[r2SCAN+rVV10] a single C adatom on bare InP(110) (remark: this method missed its lab check on barriers; the adatom is only metastable, as it can enter the surface; a lower route may have been missed; a lower site may have been missed; the adatom is metastable, as it's lower once it enters or rearranges the surface; it may sink or react before it hops; the saddle lies beneath the surface): E_a for hopping along the second-fastest diffusion direction = 1.387 eV
[HSE06//r2SCAN+rVV10] a single Sn adatom on bare Si(100), with buckled dimers (p(2×2)) (remark: the same calculation in r2SCAN+rVV10 missed its lab check on barriers; probably depends on the cell's size; assumes that the spin changes freely along the path): E_a for hopping along the second-fastest diffusion direction = 0.500 eV